| formula | case | theory | remark | lattice parameter a [angstrom] | c lattice parameter [angstrom] |
|---|---|---|---|---|---|
| Mg-doped wurtzite ZnO with Mg on 16.7% of cation sites | (0001) thin film under -2% biaxial strain, one quasirandom Zn₄₀Mg₈O₄₈ supercell | r²SCAN | not checked against measurements | 3.176 | 5.298 |